Computed values

BPSG oxide with atomic ratios B/Si = 3/14 and P/Si = 2/14 (simulation cell Si$_{28}$B$_{6}$P$_{4}$O$_{75}$), one HCl molecule, bottleneck in one glass cell, saddle-point geometry, ring composition 7 Si + 2 B + 9 O, center-to-nearest-atom distance 2.1 Å in the unperturbed host, shortest contact r(H···O) = 1.95 Å
functional: r2SCAN+rVV10
remark: the glass is a bond-switching model; for the intact gas, which may also react with the glass; the top is approximate, as no saddle converged
highest harmonic vibrational wavenumber of the guest in the rigid glass: 2770 cm⁻¹
harmonic wavenumber ν̃ of the 2nd highest guest mode in a rigid glass matrix: 510 cm⁻¹
3rd highest harmonic frequency of the guest (host atoms fixed): 280 cm⁻¹
4th highest harmonic eigenfrequency of the guest with the glass immobilised: 220 cm⁻¹
5th highest harmonic eigenfrequency of the guest with the glass immobilised: 150 cm⁻¹